First-principles data

Within r2SCAN on HSE06 geometries, a titanium–scandium defect pair (TiZr–ScZr) in monoclinic ZrO2 (charge 0, spin 1/2, about C1 symmetry, nucleus: Zr with 7 O at 2.06 to 2.26 Å, 2.26 Å from the atom with the most spin) (remark: a lower, rearranged state exists; the isotropic part lacks core polarization; in a test radical the isotropic part was over 25% off the all-electron value) is found to have an axial ⁹¹Zr hyperfine coupling b (A∥ = a + 2b) of 0.40 MHz.